Computed values

We ran HSE06 on YZnNiGe2 [I-4m2] and found that its density of states within about 0.4 eV of the Fermi level is 0.187 states/eV per atom.
We ran r²SCAN on the point defect Cd_Sc in B1 ScN (substituted fraction x = 1/27) and found that its substitution energy is 6.61 eV.
When B replacing Cu (site 1 of 2) in Cu₃AsSe₄ [I4̄2m] (1 in 12) is calculated with HSE06, the density of states within about 0.4 eV of the Fermi level is 0.240 states/eV per atom.
When a neutral Ir-on-Ca antisite (8-fold site) in Ca2Ir2GaSi [P4mm] (24-atom cell, from the pure elements) is calculated with r²SCAN, the defect formation energy is 2.76 eV.
When the (100) surface of ordered Ga0.4Al0.6P [#5] (film thickness 17.3 Å) is calculated with HSE06, the mean distance to the nearest neighbour is 2.344 Å, the distance between the film's outermost nuclei is 16.53 Å and the shortest distance between two atoms is 2.293 Å.
We ran r²SCAN on the (001) surface of Ti3CN2 [#129] (film thickness 12.7 Å) and found that its work function is 3.94 eV.
When the Nb-Ru-Ni-Al compound NbRu3Ni2Al4 [#38] is calculated with optB86b-vdW, the calculated band gap is 0.00 eV.
We ran HSE06 on Sn substituting for As in Pb2AsI [R3m] (1 in 7) and found that its substitution energy is 0.98 eV.
We ran MACE-MPA-0 (machine-learned potential) on the (100) surface of Ca-Al compound CaAl4 [#139] (film thickness 10.7 Å) and found that its surface energy is 0.86 J/m2.
When the point defect Zn_Pd (site 2 of 3) in Hf-Rh-Pd compound Hf4RhPd3 [#6] (substituted fraction x = 1/12) is calculated with r²SCAN, the substitution energy is 1.16 eV.
When Rb3CsTeSSe4 [#8] is calculated with PBEsol, the energy of formation is -0.81 eV/atom.
We ran OFR2 on lithium chromium selenide (LiCrSe2) [#166] and found that its net moment is 0.75 μB/atom.
When the (100) surface of rubidium sodium selenide (RbNaSe) [#129] (film thickness 9.6 Å) is calculated with HSEsol, the calculated band gap is 2.49 eV.
We ran HSE06 on magnesium oxide (MgO) [#225] and found that its median energy of the optical transitions is 13.55 eV.
When the (11-20) surface of hafnium niobium nitride (Hf3NbN4) [#166] (film thickness 7.9 Å) is calculated with r²SCAN, the surface energy is 2.75 J/m2.
When the (110) surface of AuSbTe [#15] (film thickness 4.2 Å) is calculated with HSE12, the electron affinity is 3.75 eV.